## CsMnH₃ (No. 194)
DFT-r2SCAN results
principal EFG component V_zz at the Cs site: 4.82 ×10²¹ V/m²
asymmetry parameter η of the Cs EFG tensor: 0.01
magnitude of the Cs quadrupole coupling constant: 0.400 MHz
Cs NQR frequency ν_NQR (highest line): 0.086 MHz
principal EFG component V_zz at the Mn site: -3.68 ×10²¹ V/m²
asymmetry parameter η of the Mn EFG tensor: 0.00

## TmIrGe (No. 62)
DFT-r2SCAN results
principal EFG component V_zz at the Ge site: 4.57 ×10²¹ V/m²
asymmetry parameter η of the Ge EFG tensor: 0.53
magnitude of the Ge quadrupole coupling constant: 21.7 MHz
Ge NQR frequency ν_NQR (highest line): 3.53 MHz

## Ca2VF8 (C2/m)
r2SCAN+U results
principal EFG component V_zz at the Ca site: 1.83 ×10²¹ V/m²
asymmetry parameter η of the Ca EFG tensor: 0.21
magnitude of the Ca quadrupole coupling constant: 1.81 MHz
Ca NQR frequency ν_NQR (highest line): 0.385 MHz
principal EFG component V_zz at the V site: 4.66 ×10²¹ V/m²
asymmetry parameter η of the V EFG tensor: 0.23

## Zn₂PI (No. 122)
r2SCAN+rVV10 results
principal EFG component V_zz at the Zn site: -14.3 ×10²¹ V/m²
asymmetry parameter η of the Zn EFG tensor: 0.33
magnitude of the Zn quadrupole coupling constant: 42.3 MHz
Zn NQR frequency ν_NQR (highest line): 12.4 MHz
principal EFG component V_zz at the P site: 0.50 ×10²¹ V/m²
asymmetry parameter η of the P EFG tensor: 0.00

## Rb₂CrSe₃ (No. 63)
r2SCAN+rVV10 results
principal EFG component V_zz at the Rb site: 4.04 ×10²¹ V/m²
asymmetry parameter η of the Rb EFG tensor: 0.63
magnitude of the Rb quadrupole coupling constant: 13.0 MHz
Rb NQR frequency ν_NQR (highest line): 6.94 MHz
principal EFG component V_zz at the Cr site: 5.35 ×10²¹ V/m²
asymmetry parameter η of the Cr EFG tensor: 0.09

## MnTi₂Te₄ (No. 12)
DFT-r2SCAN results
principal EFG component V_zz at the Mn site: -1.91 ×10²¹ V/m²
asymmetry parameter η of the Mn EFG tensor: 0.59
magnitude of the Mn quadrupole coupling constant: 15.3 MHz
Mn NQR frequency ν_NQR (highest line): 4.33 MHz
principal EFG component V_zz at the Ti site: -2.66 ×10²¹ V/m²
asymmetry parameter η of the Ti EFG tensor: 0.06

## KSi₂O₄(OH) (No. 12)
DFT-r2SCAN results
principal EFG component V_zz at the H site: 0.97 ×10²¹ V/m²
asymmetry parameter η of the H EFG tensor: 0.08
magnitude of the H quadrupole coupling constant: 0.067 MHz
H NQR frequency ν_NQR (highest line): 0.052 MHz

## CsHgI₃ (No. 12)
r2SCAN+rVV10 results
principal EFG component V_zz at the Cs site: 4.14 ×10²¹ V/m²
asymmetry parameter η of the Cs EFG tensor: 0.55
magnitude of the Cs quadrupole coupling constant: 0.343 MHz
Cs NQR frequency ν_NQR (highest line): 0.071 MHz